Simulation summary

amorphous InGa3Zn2O8 capped with amorphous Al2O3, O vacancy with added S (charge +6; 0.3 Å into the amorphous InGa3Zn2O8 from the interface; nearest its centre are S at 0.0 Å, O at 1.5 Å and O at 1.6 Å) in a stack; PBEsol on HSE06 geometries (remark: atoms' shifts narrowly missed their lab check; one small model of the interface; includes a wider rearrangement of the stack; an unsure alignment; atoms move off their sites; the passivant doesn't stay bonded at the defect); defect-induced Al 2p BE shift in the initial-state approximation (one atom, 3.4 Å from the defect center): 1.08 eV; defect-induced Ga 2p BE shift in the initial-state approximation (one atom, 3.5 Å from the defect center): 0.80 eV; defect-induced O 1s BE shift in the initial-state approximation (one atom, 3.5 Å from the defect center): 1.33 eV; defect-induced In 3d BE shift in the initial-state approximation (one atom, 3.6 Å from the defect center): 0.64 eV
uncovered (111) face of CoSi2 with a terminal silicon–cobalt–silicon trilayer, surface Si atom (bonded to 3 Co and 2 Si, and to I and Hf of the adsorbate; level with the adsorbate-free surface's top heavy atom; one of 2 alike) beside reacted HfI4 (split into HfI3 (on Co and Si) and I (on Co and Si)), coverage 0.91 per nm²; PBEsol ΔSCF on r2SCAN+rVV10 geometries (remark: its lab check passed, but had no case like this; other products may be lower); binding energy of the Si 2p3/2 photoemission line (zero at the Fermi level, calibrated using one measured line): 99.44 eV; XPS chemical shift of Si 2p3/2 from the substrate component: -0.13 eV
TiTaN2 (space group I4_1/amd, no. 141), platinum substitutional on nitrogen (Pt_N), an ordered alloy; r2SCAN meta-GGA (remark: not checked against measurements); heat of solution of platinum (references: bulk Pt, N2): 5.96 eV
0.25 ML O(fcc)/Ir(111)-(2×2), C atom (bonded to 3 H and Si) of intact adsorbed SiMeCl3, coverage 0.98 per nm²; r2SCAN ΔSCF on r2SCAN+rVV10 geometries (remark: its lab check passed, but had no case like this; at best metastable, as a reacted form is lower); binding energy of the C 1s photoemission line (zero at the Fermi level, calibrated using one measured line): 284.34 eV